B4 MgO (ε<sub>biax</sub> = +3% in the (11-20) plane) was studied in PBEsol, where its lattice strain Δd/d<sub>0</sub> of the (11-20) planes equals -2.710 %.

OZn (ε<sub>biax</sub> = -3% in the (11-20) plane) was studied in PBE, where its lattice strain Δd/d<sub>0</sub> of the (11-20) planes equals 3.430 %.